{"formula": "Bi3SbTe6", "sg": "Pm", "case": "sheet, 1 layer", "xc": "PBE+D3", "calculated min. direct gap [eV]": 1.163}
{"formula": "Mg6As2BiSb", "sg": "Fmm2", "case": "Se substituting for As, 1 in 10", "xc": "PET-OMat-S+D3(BJ) (machine-learned potential)", "energy of substitution [eV]": -0.54}
{"formula": "TiZrHf2N4Br4", "sg": "Fmm2", "case": "2D sheet, thickness of 2 layers", "xc": "r²SCAN+D3(BJ)", "mh* (harmonic average over directions) [m₀]": 0.395}
{"formula": "Ru2RhCo2", "sg": "R3m", "case": "(11-20) surface, 7.8 Å film", "xc": "DFT (PBEsol)", "vacuum work function [eV]": 4.50}